DFT results

compound, system, theory, remark, position of the +2/+1 level above the valence-band top of orthorhombic Hf0.5Zr0.5O2 [eV]
O vacancy near the interface of orthorhombic Hf0.5Zr0.5O2(100) on amorphous SiO2, 1.9 Å from interface 1 on the amorphous SiO2 side, TASK, one site in one model; a metastable level in HSE06; the defect moves or rebonds away from this site; a nearby site is lower; a lower state of another sort isn't counted; the same calculation in HSE06 missed its lab check, 3.76